Within PBEsol, GaNaGe (P6<sub>3</sub>/mmc, hexagonal) is found to have a formation energy of -0.14 eV/atom. Within AM05, Cd3AsBr3 (Pm) (remark: doubtful: it includes the strain energy of another functional's geometry) is found to have a formation energy of -0.60 eV/atom. SnZnZr<sub>4</sub>C<sub>2</sub> (P-6m2, hexagonal) was studied in LDA (remark: doubtful: it includes the strain energy of another functional's geometry), where its formation energy equals -0.71 eV/atom. CuAl2-type Cr<sub>2</sub>B was studied in PET-OMat-S (machine-learned potential), where its formation energy equals -0.38 eV/atom. In<sub>4</sub>SiGe<sub>3</sub>O<sub>14</sub> (R-3m, rhombohedral) was studied in LDA (remark: doubtful: it includes the strain energy of another functional's geometry), where its formation energy equals -2.12 eV/atom. In<sub>2</sub>CdZnLi<sub>2</sub>Se<sub>6</sub> (P1, triclinic) was studied in PET-OMAD-S (machine-learned potential), where its formation energy equals -0.75 eV/atom. Pd2NiIn4 (R-3m) was studied in MACE-MPA-0 (machine-learned potential), where its formation energy equals -0.26 eV/atom. Within PET-OMat-S (machine-learned potential), TiZr<sub>4</sub>TaN<sub>6</sub> (P4mm, tetragonal) is found to have a formation energy of -1.64 eV/atom.